[RPBE ΔSCF on r2SCAN+rVV10 geometries] Ru(0001) (clean surface), surface Ru atom (bonded to 9 Ru, and to N of the adsorbate; 0.1 Å above the adsorbate-free surface's top heavy atom) beside intact adsorbed tBuNH2, surface concentration Γ = 0.99 nm⁻² (remark: its lab check passed, but had no case like this): Ru 3d5/2 core-electron binding energy (CEBE) from E_F on a scale anchored to one measured line = 279.82 eV, Ru 3d5/2 BE shift from the substrate signal = -0.18 eV
[r2SCAN ΔSCF on r2SCAN+rVV10 geometries] bare RuAl(110), surface Ru atom (bonded to 6 Al and 4 Ru, and to N of the adsorbate; 0.1 Å above the adsorbate-free surface's top heavy atom) beside reacted NO (split into N (on Al and Ru) and O (on Al and Ru)), coverage 1.00 per nm² (remark: its lab check passed, but had no case like this; its calibration, in a metal, may not carry over; other products may be lower): Ru 3d5/2 core-electron binding energy (CEBE) from E_F on a scale anchored to one measured line = 279.50 eV